Simulation summary

[ωB97X-D3(BJ)] gas-phase reaction HfH₃F + H₂ → HfH₄ + HF: Hf-H distance (new bond in the first product) = 1.85 Å, Hf-H Mayer bond order (new bond in the first product) = 0.96, Hirshfeld charge on the Hf in the first product = 0.76 e, H-F distance (new bond in the second product) = 0.93 Å, H-F Mayer bond order (new bond in the second product) = 0.97